Formula	System	Method	QTAIM charge of the reacting Ti atom in the transition state [e]	QTAIM charge of the reacting O atom in the transition state [e]
tetragonal SrTiO3(001) (clean, TiO2-terminated)	etch step Br2(g) → Br (on 1 O) + Br (on 1 Ti) (Br2 breaking its Br-Br bond), 1.21 nm² slab cell	r2SCAN+rVV10	2.29	-1.23